[r2SCAN-D4//ωB97X-D3(BJ)] gas-phase ion-pair formation e⁻ + MgCp(SH) → MgCp⁺ + SH⁻ + e⁻ (remark: not checked against measurements): thermochemical threshold energy at 0 K = 7.95 eV
[HSE06 on r2SCAN geometries] amorphous oxide of In and Ga in the atomic ratio 3:1, O atom (bonded to 2 In and 1 Ga at 1.83 to 2.17 Å) (the lower in coupling of 2 such), no defects, quench #2 (remark: such values missed their lab check; a learned potential made the glass): quadrupole coupling C_Q of ¹⁷O = 4.87 MHz
[ωB97X-D3(BJ)] gaseous MoH(CO)2⁺, triplet, cation of: dicarbonylhydridomolybdenum (remark: a ground state's spin is unsure): Hirshfeld charge on the Mo atom = 0.83 e, Hirshfeld charge on the H atom = -0.04 e, Hirshfeld charge on each carbonyl ligand = 0.11 e, Hirshfeld spin population on the Mo atom = 1.75, Hirshfeld spin population on the H atom = 0.03, Hirshfeld spin population on each carbonyl ligand = 0.11
[r2SCAN with HSE06 band edges] ZnInGaO4 in R3m, rhombohedral, iridium-for-indium substitution (Ir(In)): lowest stable charge = 0.00 e
[r²SCAN] amorphous 1:2:1 indium-gallium-zinc oxide, O atom (bonded to 1 In, 2 Ga and 1 Zn at 1.88 to 2.23 Å), no defects, quench #4 (remark: such values missed their lab check; a learned potential made the glass): quadrupole coupling C_Q of ¹⁷O = 1.13 MHz, field-gradient asymmetry η = 0.79
[r2SCAN+rVV10] Ti-doped polar orthorhombic HfO2 (Pca2₁) with Ti on 12.5% of cation sites, (001) film, +2% biaxial strain, one Hf28Ti4O64 SQS: mean Bader charge of Ti = 2.36 e, mean Bader charge of Hf = 2.73 e, mean Bader charge of O = -1.34 e
[a collision-limit estimate on ωB97M(2)//PBE0-D3(BJ)] gas-phase reaction GaH2F → GaH2 + F (remark: not checked against measurements): log10 of an upper bound on the high-pressure rate constant in s⁻¹ (200 °C) = -44.4, log10 of an upper bound on the high-pressure rate constant in s⁻¹ (300 °C) = -33.7, log10 of an upper bound on the high-pressure rate constant in s⁻¹ (400 °C) = -26.2
[r2SCAN+rVV10] (010)-oriented 180° domain boundary in polar orthorhombic Hf0.750Ce0.250O2, space group Pca2_1, tetragonal distortion pattern reversed across the wall, polar layers aligned, Pbca-like at the wall, single random configuration of 168 sites (remark: not checked against measurements): wall energy = -17 mJ/m², mean barrier for the wall to move one step, held flat (with oxygen crossing the cation plane) = 363 mJ/m²